Crystal & Space group & System & Theory & Hydrogen–oxygen bond distance in the defect center [Å] & H···O distance from the defect H atom to the nearest acceptor it points toward [Å] \\
\hline
theta-Al2O3 & C2/m & Mg on Al's site next to interstitial H, charge 0, C1 symmetry & RPBE at r2SCAN's lattice & 1.000 & 1.712 \\